At the DFT-PBEsol level, TiNiB (Cmcm) (remark: without LO-TO splitting) shows a highest optical phonon frequency at Γ of 849 cm⁻¹.
According to GW (G₀W₀@r2SCAN), MgNaSb (P4/nmm, no. 129) has a calculated energy gap of 1.97 eV.